Computed values

trigonal BGe6V10 (P-31m) by DFT (r2SCAN) => modulus of hydrostatic compression 172 GPa
orthorhombic Ag2CaGeS4 (I222) by DFT (r2SCAN) => modulus of hydrostatic compression 38.2 GPa